Q: What does PBEsol give for Pd₂Nb₅Hf [Immm, orthorhombic] (remark: doubtful: the cell and its end members may not have kept one structure)?
A: The excess enthalpy over a mechanical mixture of Cmmm Nb₃Pd and Cmmm Hf₃Pd is 78.77 meV per atom.

Q: What does r2SCAN give for Hf3Nb3Pd2 [Immm] (remark: doubtful: the cell and its end members may not have kept one structure)?
A: The excess enthalpy over a mechanical mixture of Cmmm Nb₃Pd and Cmmm Hf₃Pd is 47.92 meV per atom.